Calculated properties

HSE06, on the structure from r2SCAN+rVV10 gives CaSnTe2 (calcium tin telluride) (No. 15) a high-frequency dielectric constant (HSE06) of 12.51.
HSE06, on the structure from r2SCAN+rVV10 gives HfNbONS2 (No. 160) a high-frequency dielectric constant (HSE06) of 8.32.
HSE06, on the structure from r2SCAN+rVV10 predicts that HgWAsPSe2 (No. 156) has a high-frequency dielectric constant (HSE06) of 13.46.
HSE06, on the structure from r2SCAN+rVV10 gives silicon ditelluride (No. 122) a high-frequency dielectric constant (HSE06) of 7.74.
HSE06, on the structure from r2SCAN predicts that gadolinium digermanate (No. 1) has a high-frequency dielectric constant (HSE06) of 3.53.
HSE06, on the structure from r2SCAN gives Y2Si3O3N4 melilite a high-frequency dielectric constant (HSE06) of 4.01.
HSE06, on the structure from r2SCAN predicts that RbDyP2O7 (P21/c) has a high-frequency dielectric constant (HSE06) of 2.39.
When MoSe2 (P63/mmc) is measured, the electronic permittivity is 17.1 (2H, in the basal plane, infrared reflectivity). HSE06, on the structure from r2SCAN+D4 gives 2H-molybdenum(IV) selenide (No. 194) a high-frequency dielectric constant (HSE06) of 12.44.
HSE06, on the structure from r2SCAN+rVV10 predicts that Li3Ti4PdPt3In3Sn (No. 8) has a high-frequency dielectric constant (HSE06) of 19.10.
HSE06, on the structure from r2SCAN+rVV10 gives Ti(SeO3)2 (No. 205) a high-frequency dielectric constant (HSE06) of 3.85.
Experimentally, AlN (zinc blende, F-43m) has an electronic permittivity of 4.2. HSE06, on the structure from r2SCAN gives aluminium nitride (No. 186) a high-frequency dielectric constant (HSE06) of 3.47.
HSE06, on the structure from r2SCAN predicts that ScSbO3 (No. 62) has a high-frequency dielectric constant (HSE06) of 5.29.
HSE06, on the structure from r2SCAN gives SiC3 (P42/nmc) a high-frequency dielectric constant (HSE06) of 4.23.
HSE06, on the structure from r2SCAN+U predicts that VO (Pmmn) has a high-frequency dielectric constant (HSE06) of 5.51.
HSE06, on the structure from r2SCAN+rVV10 gives ordered MgSe0.75S0.25 (No. 160) a high-frequency dielectric constant (HSE06) of 5.69.
HSE06, on the structure from r2SCAN+rVV10 predicts that ordered Sn0.5Ge0.5Te0.5Se0.5 (No. 160) has a high-frequency dielectric constant (HSE06) of 25.81.